DFT results

We ran r2SCAN on the Si(111)–SrSi interface, with interfacial F and found that its interface energy is -1.19 J/m2. When the AlAs(110)–WGe2 interface is calculated with r2SCAN, the interface energy is 1.16 J/m2. We ran r2SCAN on the Si(110)–NiSi2 interface, with interfacial Ba and found that its interface energy is 0.86 J/m2. When the InAs(001)–TiCr2 interface is calculated with r2SCAN, the interface energy is 0.22 J/m2. When the Si(111)–Pd2As interface is calculated with r2SCAN, the interface energy is -0.46 J/m2. We ran r2SCAN on V on InP(001) and found that its interface energy is -0.54 J/m2. When NbB2 on Si(110) is calculated with r2SCAN, the interface energy is 1.07 J/m2. We ran r2SCAN on the AlAs(001)–RhSi interface and found that its interface energy is 1.27 J/m2. We ran r2SCAN on the AlSb(001)–Ti2Ga3 interface and found that its interface energy is 1.18 J/m2. When the diamond(111)–Sc interface is calculated with r2SCAN, the interface energy is 1.37 J/m2. We ran r2SCAN on the α-Ga2O3(0001)–Pd interface and found that its interface energy is 1.62 J/m2. When the AlGaN2(000-1)–TiSi interface is calculated with r2SCAN, the interface energy is 1.61 J/m2.